Computed values

- CaGa2B2O7 (R32, #155): SevenNet-l3i5 (machine-learned potential) (remark: without LO-TO splitting) top zone-centre optical mode 1208 1/cm